Calculated properties

[DFT-r2SCAN] hexagonal Al3CuZr3Ge2 in P-62m, Si replacing Ge (Si_Ge), 1/6 substitution: density of states within about 0.4 eV of the Fermi level = 0.335 states/eV per atom